Within r2SCAN+rVV10, Cs₂SeI₄ (space group I4/mmm, no. 139) is found to have an electron effective mass of 0.56 m_e.

Within r2SCAN meta-GGA, Sr₂CmSbO₆ (space group P2₁/c, no. 14) is found to have an electron effective mass of 0.42 m_e.